When a substitutional lead impurity at the indium site (Pb(In)) in ordered In0.25Al0.75As [P-43m] (alloy with an ordered atomic arrangement) is calculated with DD-RSH-CAM, the minimum Pb–As interatomic distance in charge state -1 is 2.81 angstrom and the magnitude of the Pb displacement from its lattice site for defect charge -1 is 0.04 angstrom.